Computed values

LaZrCo2Ga2 in P-3m1 / GGA-PBEsol / cell volume per atom: 18.1 Å³/atom
In3AlN4 in P-43m, +2% biaxial strain in the (001) plane, other dimensions held / r²SCAN / average nearest-neighbor distance: 2.035 Å / shortest Al–neighbor distance in the first coordination shell: 1.943 Å / distance from Al to its farthest first-shell neighbor: 1.943 Å
VPd3Se4 in P-43m / WC / calculated bandgap: 0.00 eV
Mg3WN3 in Cmcm / GGA-PBEsol / E_f: -0.68 eV per atom
WSi5C6 in C222 / MGGAC / density of electronic states g(E) within roughly 0.4 eV on either side of the Fermi level: 0.393 states/eV per atom
TaCu2Al in P4mm / MACE-MPA-0 (machine-learned potential) / elastic constant C44: 109.3 GPa / Poisson's ratio (Voigt–Reuss–Hill average): 0.319 / longitudinal acoustic velocity (polycrystalline average): 4.856 km s⁻¹ / shear sound speed (polycrystalline): 2.506 km s⁻¹ / θD from elastic constants: 346.1 K
NbNi3 in Pmmn, +1.6% biaxial strain in the (010) plane, other dimensions held / GGA-PBEsol / calculated bandgap: 0.00 eV
HfSSe in P3m1, -2.4% biaxial strain in the (0001) plane / r²SCAN / calculated direct gap Eg,dir: 1.221 eV
Mg2GeSn in I4/mmm / r2SCAN+D3(BJ) / cell volume per atom: 20.6 Å³/atom
CsLuO2 in P63/mmc / GGA-PBEsol / E_f: -2.72 eV per atom
LiInTe2 in R-3m / r2SCAN-L / E_f: -0.63 eV per atom
Hg2Zn4S3Se3 in P3m1 / HSE / calculated bandgap: 1.50 eV